First-principles data

pristine Ru(0001), RuO4 adsorbed on a full inhibitor layer of 1,3-dimethylimidazol-2-ylidene (bound by IMe → C5H7N2* + ½ H2; 3.8 per nm²), less one molecule per cell,, 1.57 nm² cell by optB88-vdW//r2SCAN+rVV10 (remark: not checked against measurements) → molecular adsorption energy (negative if bound) -4.33 eV
Br⁻ formation from gaseous SiHClBrI by electron-induced ion-pair dissociation, leaving SiHClI⁺ by B2GP-PLYP-D3(BJ)//ωB97X-D3(BJ) (remark: not checked against measurements) → thermochemical threshold energy at 0 K 8.09 eV
SiMe3(NMe2) adsorbed on fluorinated monoclinic HfO2(001), with 7.6 bridging F per nm², coverage 0.95 per nm², intact by r2SCAN+rVV10 (remark: one of several forms of this termination; the surface is metastable, as it has a lower form) → deformation energy of the surface 0.42 eV, deformation energy of the adsorbate 0.36 eV, interaction energy of the deformed adsorbate and surface -2.09 eV, nonlocal dispersion term of the adsorption energy -0.57 eV
reaction 1/2 [Al(CH3)2Cl]2(g) + 1/3 [CuCl]3(g) → Cu(s) + Al(CH3)Cl2(g) + CH3(g) by rev-vdW-DF2 (remark: this method missed its lab check, putting depositions too far uphill) → electronic reaction energy 1.19 eV, reaction free energy with each gas at 1 bar (200 °C) 0.24 eV, reaction free energy with each gas at 1 bar (300 °C) 0.07 eV, reaction free energy with each gas at 1 bar (400 °C) -0.10 eV
gas-phase dissociative electron attachment e⁻ + Rh(acac)3 → Rh(acac)2 + acac⁻, acac: acetylacetonato by PBE0-D3(BJ)//ωB97X-D3(BJ) (remark: not checked against measurements) → thermochemical threshold energy at 0 K 0.17 eV
non-crystalline In-Ga oxide of metal composition In:Ga = 3:1, In atom (neighbours O at 2.04, 2.10, 2.16, 2.22 and 2.34 Å; nearest metal Ga at 3.16 Å; 2.38 Å from the defect) at an O vacancy (charge +1; the missing O was bonded to 3 In and 1 Ga; nearest metals Ga at 1.8 Å, In at 2.3 Å, In at 2.4 Å, In at 3.2 Å and In at 3.7 Å) by DFT-r2SCAN (remark: a learned potential made the glass; it may ionize in a larger cell; this form is never the stable one in HSE06) → net s spin on the atom (in its PAW sphere) 0.009 electrons, net p spin on the atom (in its PAW sphere) 0.004 electrons, net d spin on the atom (in its PAW sphere) 0.003 electrons
formation of [Si(C$_{2}$H$_{2}$O$_{3}$)(OH)$_{3}$]⁻ and H$_{2}$O from [SiO(OH)$_{3}$]⁻ and C$_{2}$H$_{4}$O$_{3}$ in aqueous media, ligand, in any protonation state: glycolate by LC-ωPBE-D3(BJ)/SMD//B3LYP-D4 with no outer waters (remark: not checked against measurements, and ωB97M-V/SMD's mean absolute error on binding constants is 8.1 log units) → log10 of the equilibrium constant at 25 °C 10.3
h-BN in P63/mmc, Cu on B's site by r2SCAN+rVV10 → Bader charge of the Cu atom (defect charge +1) 1.08 e, Bader charge of the Cu atom (defect charge 0) 1.05 e, Bader charge of the Cu atom (defect charge -1) 0.92 e, Bader charge of the Cu atom (defect charge -2) 0.71 e
non-crystalline Ga-Zn oxide of metal composition Ga:Zn = 1:1, O atom (neighbours Ga at 1.85 Å (which has 4 O), Ga at 1.86 Å (4 O), Ga at 1.88 Å (4 O); H at 2.22 Å; 2.22 Å from the defect) at interstitial H (charge 0; as H on metal; nearest metals Zn at 1.8 Å, Ga at 2.6 Å, Ga at 2.7 Å, Ga at 2.8 Å and Ga at 2.9 Å) by HSE06 on r2SCAN geometries (remark: a learned potential made the glass; this form is never the stable one in HSE06) → net s spin on the atom (in its PAW sphere) 0.004 electrons, net p spin on the atom (in its PAW sphere) 0.052 electrons
cubic boron arsenide in F$\bar{4}$3m, $\mathrm{F_{As}}$ center, charge +1, 1 unpaired electron, F relaxed off the site by DFT-PBEsol (remark: from a small supercell, whose images affect the defect strongly) → on-site force constant of F (softest direction) 2.7 eV/Å², on-site force constant of F (intermediate direction) 2.8 eV/Å², on-site force constant of F (stiffest direction) 21.5 eV/Å²
amorphous InGaZnO4 of low density (5.24 g/cm³), Zn atom (bonded to 4 O at 1.94 to 2.03 Å), defect-free, quenched sample 2 by HSE06 on r2SCAN geometries (remark: such values missed their lab check; a learned potential made the glass) → quadrupole coupling C_Q of ⁶⁷Zn 38.5 MHz
the gas-phase ion-pair formation e⁻ + ZnMe(NSi2H6) → ZnMe⁺ + NSi2H6⁻ + e⁻ by r2SCAN-D4//ωB97X-D3(BJ) (remark: not checked against measurements) → thermochemical threshold energy at 0 K 8.46 eV
adsorbed SiH$_{4}$ on β-Si$_{3}$N$_{4}$(0001) with surface Si–H and NH densities of 6.0 and 6.0 nm⁻², coverage 0.67 per nm², intact by HSE06-D3//r2SCAN+rVV10 (remark: not checked against measurements) → adsorption energy (negative if bound) -0.31 eV
near-interface O vacancy with 2 N substituting for 2 adjacent O in model 2 of a-SiO$_{2}$ on a-InGaZnO$_{4}$, 0.4 Å into the amorphous SiO2 from interface 1 by HISS (remark: one site in one model; shallow levels aren't counted; a nearby site is lower; a lower state of another sort isn't counted; includes a wider rearrangement of the stack) → stable charge with the Fermi level at the VBM of amorphous InGaZnO4 1 e, stable charge with the Fermi level at the CBM of amorphous InGaZnO4 0.00 e
gas-phase dissociative electron attachment e⁻ + Ru(PhEt)(dmbd) → Ru(PhEt)⁻ + dmbd, PhEt: ethylbenzene, dmbd: 2,3-dimethylbutadiene by B2GP-PLYP-D3(BJ)//ωB97X-D3(BJ) (remark: not checked against measurements) → thermochemical threshold energy at 0 K 3.65 eV
non-crystalline In-Zn oxide of metal composition In:Zn = 5:1, O atom (bonded to 4 In; 3.94 Å from the defect) at an O vacancy (charge 0; the missing O was bonded to 1 In and 2 Zn; nearest metals In at 1.7 Å, Zn at 1.7 Å, Zn at 2.6 Å, In at 3.5 Å and In at 3.6 Å) by HSE06 on r2SCAN geometries (remark: such values missed their lab check; a learned potential made the glass; the sign means little, as η is near 1) → quadrupole coupling C_Q of ¹⁷O -2.28 MHz